First-principles data

| crystal | system | functional | remark | E_form using solid Ru and CH4, H2O and H2 gases as references [eV] |
|---|---|---|---|---|
| Ru(acac)2* on the Ru(0001) surface | acac: acetylacetonate | optB88-vdW//rev-vdW-DF2 | the same calculation in rev-vdW-DF2 missed its lab check | 8.21 |